Formula	System	Method	Remark	Lowest-energy removal cost among the sites examined, any ligands taken off the surface [eV]
diamond(100)-(2×1), with one H on each dimer atom, after replacing 1.0 H per nm² by F	removal of one surface atom as CF(g), simulation cell with a 1.01 nm² cross-section parallel to the surface	HSE06//r2SCAN+rVV10	not checked against measurements; an upper bound	9.43
silicon (100) surface, initially bare with p(2×2) buckled dimers, with 3.4 × 10¹⁴ S atoms/cm² adsorbed	removal of one surface atom as SiS(g), simulation cell with a 1.18 nm² cross-section parallel to the surface	RPBE//r2SCAN+rVV10	not checked against measurements; a rebuilt layer, which a real surface needn't reach; an upper bound	3.22
initially bare GaAs(110), after adsorbing 17.7 F per nm²	removal of one surface atom as AsF3(g), 1.35 nm² cell	RPBE//r2SCAN+rVV10	not checked against measurements; a rebuilt layer, which a real surface needn't reach; an upper bound	0.22
F-adsorbed Ru(101̄0) (θ = 6.5 F/nm², initially adsorbate-free surface)	removal of one surface atom as Ru(g), simulation cell with a 0.92 nm² cross-section parallel to the surface	RPBE//r2SCAN+rVV10	not checked against measurements; an upper bound; its electronic state is in doubt; r2SCAN+rVV10's magnetism here may be an artefact	6.43
F-adsorbed Nb(110) (θ = 13.0 F/nm², initially adsorbate-free surface)	removal of one surface atom as Nb(g), simulation cell with a 0.92 nm² cross-section parallel to the surface	rev-vdW-DF2//r2SCAN+rVV10	not checked against measurements; an upper bound	9.24
N-adsorbed Rh(100) (θ = 3.5 N/nm², initially adsorbate-free surface)	removal of one surface atom as Rh(g), simulation cell with a 1.15 nm² cross-section parallel to the surface	rev-vdW-DF2//r2SCAN+rVV10	not checked against measurements; an upper bound	6.64
amorphous HfO2 with 6.7 OH per nm², after adsorbing 6.7 HCl per nm²	removal of one surface atom as H2O(g), 1.20 nm² cell	rev-vdW-DF2//r2SCAN+rVV10	not checked against measurements; a rebuilt layer, which a real surface needn't reach; an upper bound; one patch of a glass that a learned potential made	1.08
F-terminated rutile GeO₂(110) (terminal fluorine 5.6 nm⁻², bridging fluorine 5.6 nm⁻²) with HF then adsorbed at a coverage of 0.9 nm⁻²	removal of one surface atom as GeF4(g), simulation cell with a 1.07 nm² cross-section parallel to the surface	RPBE//r2SCAN+rVV10	not checked against measurements; an upper bound; sensitive to the slab's thickness	0.30
OH-terminated amorphous SiO₂ (restructured, HF uptake of 5.5 molecules nm⁻²)	removal of one surface atom as SiF4(g), simulation cell with a 1.45 nm² cross-section parallel to the surface	HSE06//r2SCAN+rVV10	not checked against measurements; a rebuilt layer, which a real surface needn't reach; an upper bound; one patch of a glass that a learned potential made	2.05
initially bare 4H-SiC(112̄0) after adsorption of 1.9 Br per nm²	removal of one surface atom as SiBr(g), simulation cell with a 1.07 nm² cross-section parallel to the surface	HSE06//r2SCAN+rVV10	not checked against measurements; an upper bound	8.55
Ge(111), with one Cl on each top Ge atom, after adsorbing 6.4 Cl per nm²	removal of one surface atom as GeCl2(g), 1.25 nm² cell	rev-vdW-DF2//r2SCAN+rVV10	not checked against measurements; a rebuilt layer, which a real surface needn't reach; an upper bound	0.62
HBr-covered rutile TiO₂(110) (7.8 HBr/nm², initially bare)	removal of one surface atom as TiBr4(g), simulation cell with a 1.15 nm² cross-section parallel to the surface	r2SCAN+rVV10	not checked against measurements; a rebuilt layer, which a real surface needn't reach; an upper bound; sensitive to the slab's thickness	2.53
Cl-adsorbed Au(100) (θ = 3.0 Cl/nm², initially adsorbate-free surface)	removal of one surface atom as Au(g), simulation cell with a 1.34 nm² cross-section parallel to the surface	rev-vdW-DF2//r2SCAN+rVV10	not checked against measurements; an upper bound	3.69
initially bare Ag(111), after adsorbing 10.4 Br per nm²	removal of one surface atom as AgBr(g), 0.86 nm² cell	rev-vdW-DF2//r2SCAN+rVV10	not checked against measurements; a rebuilt layer, which a real surface needn't reach; an upper bound	1.80
I-covered TiN(100) at a coverage of 1.4 I atoms/nm², starting from the clean surface	removal of one surface atom as TiI(g), simulation cell with a 0.71 nm² cross-section parallel to the surface	rev-vdW-DF2//r2SCAN+rVV10	not checked against measurements; an upper bound	8.37
Cl-covered In₀.₅Ga₀.₅As(110) at a coverage of 11.0 Cl atoms/nm², starting from the clean surface	removal of one surface atom as InCl3(g), simulation cell with a 1.46 nm² cross-section parallel to the surface	RPBE//r2SCAN+rVV10	not checked against measurements; a rebuilt layer, which a real surface needn't reach; an upper bound; the alloy is an ordered stand-in	0.15
rearranged form of fluorinated wurtzite ZnO(10-10), with F, after adsorbing 4.5 HF per nm²	removal of one surface atom as ZnF2(g), 1.34 nm² cell	RPBE//r2SCAN+rVV10	not checked against measurements; a rebuilt layer, which a real surface needn't reach; an upper bound	1.34
O-adsorbed Ta(110) (θ = 9.8 O/nm², initially adsorbate-free surface)	removal of one surface atom as TaO2(g), simulation cell with a 0.92 nm² cross-section parallel to the surface	RPBE//r2SCAN+rVV10	not checked against measurements; an upper bound	6.30
hydroxylated monoclinic ZrO2(001), with 7.5 bridging OH per nm², after adsorbing 5.6 HF per nm²	removal of one surface atom as H2O(g), 1.07 nm² cell	rev-vdW-DF2//r2SCAN+rVV10	not checked against measurements; a lower structure may exist; a rebuilt layer, which a real surface needn't reach; an upper bound	0.96
Cl-adsorbed Co(0001) (θ = 14.3 Cl/nm², initially adsorbate-free surface)	removal of one surface atom as CoCl2(g), simulation cell with a 0.63 nm² cross-section parallel to the surface	rev-vdW-DF2//r2SCAN+rVV10	not checked against measurements; a rebuilt layer, which a real surface needn't reach; an upper bound; its electronic state is in doubt	1.09
Si₀.₅Ge₀.₅(100)-p(2×2) buckled dimers + 9.8 Br/nm² (adsorbed on the bare surface)	removal of one surface atom as SiBr4(g), simulation cell with a 1.23 nm² cross-section parallel to the surface	RPBE//r2SCAN+rVV10	not checked against measurements; a rebuilt layer, which a real surface needn't reach; an upper bound; one random arrangement of the alloy	0.27
hydroxyl-terminated bixbyite Y₂O₃(111) (3.1 bridging OH nm⁻²) with an additional 3.1 HCl nm⁻² adsorbed	removal of one surface atom as YCl3(g), simulation cell with a 1.94 nm² cross-section parallel to the surface	rev-vdW-DF2//r2SCAN+rVV10	not checked against measurements; a rebuilt layer, which a real surface needn't reach; an upper bound	7.53
S-adsorbed Al(100) (θ = 6.3 S/nm², initially adsorbate-free surface)	removal of one surface atom as Al(g), simulation cell with a 1.27 nm² cross-section parallel to the surface	r2SCAN+rVV10	not checked against measurements; a rebuilt layer, which a real surface needn't reach; an upper bound	4.47
HCl/m-WO₃(001) at a coverage of 2.8 HCl per nm², starting from the clean surface	removal of one surface atom as WO2Cl2(g), simulation cell with a 1.08 nm² cross-section parallel to the surface	RPBE//r2SCAN+rVV10	not checked against measurements; an upper bound	0.86
rearranged clean β-Si₃N₄(0001) + 12.0 Cl(ads) per nm²	removal of one surface atom as SiCl4(g), simulation cell with a 1.50 nm² cross-section parallel to the surface	r2SCAN+rVV10	not checked against measurements; a rebuilt layer, which a real surface needn't reach; an upper bound	3.60
H-covered ZrN(100) at a coverage of 7.2 H atoms/nm², starting from the clean surface	removal of one surface atom as Zr(g), simulation cell with a 0.84 nm² cross-section parallel to the surface	r2SCAN+rVV10	not checked against measurements; a rebuilt layer, which a real surface needn't reach; an upper bound	8.67
O-adsorbed Ir(100) (θ = 10.2 O/nm², initially adsorbate-free surface)	removal of one surface atom as IrO3(g), simulation cell with a 1.18 nm² cross-section parallel to the surface	rev-vdW-DF2//r2SCAN+rVV10	not checked against measurements; a rebuilt layer, which a real surface needn't reach; an upper bound	4.32
pristine hexagonal-phase La₂O₃(0001) slab after HF adsorption at 3.3 per nm²	removal of one surface atom as LaF3(g), simulation cell with a 1.20 nm² cross-section parallel to the surface	HSE06//r2SCAN+rVV10	not checked against measurements; a rebuilt layer, which a real surface needn't reach; an upper bound	7.58
initially bare InP(110), after adsorbing 10.9 I per nm²	removal of one surface atom as InI(g), 1.47 nm² cell	rev-vdW-DF2//r2SCAN+rVV10	not checked against measurements; a rebuilt layer, which a real surface needn't reach; an upper bound	1.91